Calculated properties

- Si0.5Ge0.5(100) (2×1) reconstruction with one F on each atom of the dimers, etch step (*Si)SiF3 → *SiF + SiF2(g) (SiF2 leaving; once the site has reacted with 2 F2), starting site geometry: one Si bound to F (1.56 Å), F (1.59 Å), F (1.60 Å) and Si (2.34 Å), cell area: 1.22 nm²: r2SCAN+rVV10 (remark: one random arrangement of the alloy) ZPE correction to ΔEr to the separated products -0.09 eV
- Si(100)-(2×1):H with one H on each dimer atom, etch step (*Si)2SiCl2 → the surface without it + SiCl2(g) (SiCl2 leaving; once the site has reacted with 1 HCl), surface area of 1.18 nm² per cell: r2SCAN+rVV10 ZPE correction to ΔEr to the separated products -0.10 eV
- H-covered 2×2 AlN(0001) with adsorbed N adatoms, reaction Mg(C5H5)2(g) + H* → MgC5H5* + C5H6(g) (exchange with a surface group; the molecule's C atom bonds to the surface group's H atom, and the rest of the molecule stays on the surface) at a surface N adatom, A = 1.00 nm² per surface cell: r2SCAN+rVV10 zero-point energy correction to the reaction energy from the separated reactants to the separated products -0.03 eV
- fluorinated α-Al2O3(0001), with 15.3 F per nm², ligand transfer F* + SiCl3(CH3) → Cl* + SiFCl2(CH3), which hands Cl to a top Al atom (originally bonded to 3 O and 3 F), 1.37 nm² cell: r2SCAN+rVV10 (remark: a surface atom is also pulled from its site; the product has a lower form) zero-point energy correction to the reaction energy, from separated reactants to separated products -0.02 eV